DFT results

Formula	Space group	System	Theory	Remark	Result
RuAl	Pm$\bar{3}$m	Mg randomly substituted for Ru, 6.1 per 100 lattice sites, or 12% of the Ru sites	r2SCAN on PBEsol geometries	-	Fermi-level DOS per atom 0.55 states/(eV atom)
Al	Fm$\bar{3}$m	Cu randomly substituted for Al, 5.8 per 100 lattice sites	r2SCAN on PBEsol geometries	-	Fermi-level DOS per atom 0.33 states/(eV atom)
Ni$_3$Al	Pm$\bar{3}$m	site-exchange disorder, long-range order parameter 0.00, where 1 is ordered and 0 random, begun with parallel moments	PBEsol	any ferromagnetism of this host is weak, and may not be real	Fermi-level DOS per atom 0.96 states/(eV atom); excess energy per atom over the defect-free crystal 0.125 eV atom⁻¹
PtAl	P2$_1$3	freestanding 0.73 nm (100) film, 6 atomic layers, both faces Al/Pt-terminated and cut 0.92 Å above the next Al/Pt layer, with 4.2 Cl atoms/nm² adsorbed in an ordered layer on the top face	PBEsol on rescaled r2SCAN geometries	-	N(E$_F$) per atom of the conductor 0.256 states/(eV atom)
HfSi$_2$	Cmcm	freestanding 0.97 nm (010) film, 6 atomic layers, both faces Si-terminated and cut 2.10 Å above the next Hf layer	PBEsol on rescaled r2SCAN geometries	-	Fermi-level DOS per atom 0.716 states/(eV atom)
MoP	P$\bar{6}$m2	isolated [0001] wire in vacuum, 1.18 nm in diameter,, 24 atoms per repeat, as Mo12P12	PBEsol + non-self-consistent spin-orbit coupling on rescaled r2SCAN geometries	functionals differ widely on its moments	Fermi-level DOS per atom 0.781 states/(eV atom)
Os	P6$_3$/mmc	freestanding 1.08 nm (0001) film, 5 atomic layers, with 7.7 O atoms/nm² adsorbed in an ordered layer on the top face	r2SCAN	-	N(E$_F$) per atom of the conductor 0.720 states/(eV atom)
Pt	Fm$\bar{3}$m	freestanding 1.13 nm (111) film, 5 atomic layers, with 7.5 F atoms/nm² adsorbed in an ordered layer on the top face	RPBE on rescaled PBEsol geometries	-	N(E$_F$) per atom of the conductor 2.36 states/(eV atom)